[PBEsol (partly with r2SCAN force constants) + T-matrix] 4H-SiC, point defect Al_C, 4H polytype, off-site Al_C(h) resembling Al_i next to V_C, charge state +4, 1 unpaired electron (remark: not checked against measurements; the defect's scattering is probably a little low; a charged defect's resonance can depend on the cell's size; leaves out scattering by the defect's spin or reorientation; rough, as its electronic state depends on the k-points; sensitive to a small gap between the defect's levels): lowest resonant phonon-scattering frequency, sharp or broad, from the scattering phase shifts = 4.6 THz
[DFT-r2SCAN] YAG (Y₃Al₅O₁₂), point defect Co_Y: Q_Bader(Co), q = 0 = 1.65 e, Q_Bader(Co), q = -1 = 1.36 e, Q_Bader(Co), q = -2 = 0.80 e
[r2SCAN+rVV10] DMAI adsorbed on bare Al(111), intact molecule, surface coverage 0.91 nm^-2 (remark: some Bader basins are ill defined): net QTAIM charge of the adsorbate = -0.36 e
[ωB97M-V/SMD//B3LYP-D4 with no outer waters] aqueous-phase [Ta(C₂O₄)₃(H₂O)₂]−, dodecahedral, singlet, ligand bound by 6 carboxyl O; ligand, in any protonation state: oxalate: lowest Ta–O(carboxyl) Wiberg bond index = 0.52, greatest Wiberg BO of any Ta–O(carboxy) bond = 0.64, minimum tantalum–water Wiberg bond index = 0.38, largest Wiberg index between tantalum and any aqua ligand = 0.39
[DD-PBE0 on HSE06 geometries] wurtzite AlN (P63mc), Zr on Al's site next to a vacancy of Al, charge 0, spin 1, about Cs symmetry, nucleus: Al with 4 N at 1.87 to 1.89 Å, 1.87 Å from the atom with the most spin, mean of 2 alike, the lower in isotropic coupling's size of 2 such: Voronoi atomic spin population ρ = 0.001 electrons
[rev-vdW-DF2] Si_B–H_ad complex in free-standing monolayer h-BN (remark: such values missed their lab check): (+/0) defect level above the top of the valence band = -1.85 eV, vacuum-referenced (+1/0) charge transition level = -7.82 eV
[ωB97M-V//ωB97X-D3(BJ)] gas-phase protolysis Co(EtCp)2 + HCOOH → Co(EtCp)(HCOO) + EtCpH, EtCpH: 1-ethylcyclopentadiene: Eckart κ for the highest-lying transition state (quartet path) at 100 °C = 3, Eckart κ for the highest-lying transition state (quartet path) at 200 °C = 1.9, Eckart κ for the highest-lying transition state (quartet path) at 300 °C = 1.6, Eckart κ for the highest-lying transition state (quartet path) at 400 °C = 1.4
[DFT-HSE06] alpha-quartz SiO₂ (#154), (Ga_Si + N_O) complex, energetically preferred configuration in each charge state (remark: the supercell may bias an open shell's anisotropy; not checked against measurements): min eig(P_ij), elastic dipole tensor, q = -1, E_F − E_VBM = 0 (positive for expansion) = 0.4 eV, intermediate principal value of the elastic dipole tensor (positive = expansive) for charge state -1, Fermi level at the VBM = 1.4 eV, largest principal elastic dipole component, q = -1, Fermi level referenced to and set at the VBM (positive sign for lattice dilation) = 5.4 eV
[rev-vdW-DF2] adsorbed CH₂CNCCH on Co/Si-terminated CoSi₂(110): adsorption-induced change in zero-point energy = 0.12 eV, net atoms-in-molecules (AIM) charge of the adsorbate = -2.56 e, work function shift on adsorption at 1 adsorbate per 1.21 nm² = -0.37 eV, largest harmonic frequency of the adsorbed species = 3115 cm^-1
[DFT-r2SCAN] amorphous In-Ga-Zn-O (In:Ga:Zn = 10:1:1), Zn atom (bonded to 5 O; to 4 O without the defect; 2.46 Å from the defect) at interstitial H (charge -1; as a hydroxyl; nearest metals Zn at 2.5 Å, In at 2.6 Å, In at 2.8 Å, In at 2.9 Å and In at 3.3 Å) (remark: such values missed their lab check; a learned potential made the glass; it may ionize in a larger cell; metals trap two of the electrons, and in HSE06 such forms are almost never as stable as charge +1): ⁶⁷Zn quadrupole coupling constant (C_Q) = -24.0 MHz, asymmetry η_Q of the quadrupole coupling tensor = 0.59
[HSE06 on r2SCAN geometries] amorphous ternary oxide containing indium and zinc in a mole ratio of 1 to 1, O atom (bonded to 4 In at 2.13 to 2.34 Å), pristine, quenched model 6 (remark: such values missed their lab check; a learned potential made the glass): ¹⁷O quadrupole coupling C_Q (eQV_zz/h) = -3.05 MHz
[PBEsol + non-self-consistent spin-orbit coupling on rescaled r2SCAN geometries] NbP (#109), unsupported 1.09-nm-thick nanosheet with (112) faces, made, thickness: 10 atomic layers, non-equivalent faces, top termination: Nb, top-side adsorbate: F (ordered, 3.4 atoms/nm²), T = 300 K, J ∥ [111̄] (remark: not checked against measurements; functionals differ widely on its moments): ballistic conductance per unit width = 2.67 G₀/nm, ballistic conductance normalised to cross-sectional area = 0.191 ×10¹⁵ S/m², specific ballistic conductance (G/A) divided by its bulk value = 5.41, conductivity relative to bulk at the same constant relaxation time = 3.33, fraction of the adsorbate-free film's ballistic conductance along the same lattice direction = 1.15
[transition-state theory with Eckart tunneling on PBE0-D3(BJ)//ωB97X-D3(BJ)] the gas-phase protolysis In(CH3)Cl2 + HCl → InCl3 + CH4 (remark: the same calculation in ωB97M-V missed its lab check on rates): log10 of the high-pressure-limit rate constant (cm³ molecule⁻¹ s⁻¹) at 100 °C = -19.7, log10 of the high-pressure-limit rate constant (cm³ molecule⁻¹ s⁻¹) at 200 °C = -18.4, log10 of the high-pressure-limit rate constant (cm³ molecule⁻¹ s⁻¹) at 300 °C = -17.5, log10 of the high-pressure-limit rate constant (cm³ molecule⁻¹ s⁻¹) at 400 °C = -16.9
[DFT-HSE06] tetragonal GeO₂, point defect Os_Ge, total magnetic moment 0 μB for q = +2 and 1 μB for q = +1: (2+/+) defect level above the top of the valence band = 0.82 eV, (2+/+) defect level below the bottom of the conduction band = 2.95 eV
[DFT-r2SCAN] amorphous In-Ga-Zn-O (In:Ga:Zn = 2:1:3), O atom (bonded to 2 In and 1 Ga; 3.62 Å from the defect) at interstitial H (charge +1; as a hydroxyl; nearest metals Ga at 2.5 Å, In at 2.5 Å, Ga at 2.8 Å, Zn at 2.9 Å and In at 2.9 Å) (remark: such values missed their lab check; a learned potential made the glass): ¹⁷O quadrupole coupling C_Q (eQV_zz/h) = 5.54 MHz, asymmetry η_Q of the quadrupole coupling tensor = 0.38
[r2SCAN+rVV10 on rev-vdW-DF2 geometries] bare rutile TiO₂(110), ordered monolayer of the amine C18H39N (R-NH2 → RNH2*, R = octadecyl), Γ = 2.61 molecules nm⁻², 1/cell (remark: not checked against measurements; sensitive to the slab's thickness): energy change per molecule on reaction of the gas with the uncoated surface (negative if energy is released) = -2.97 eV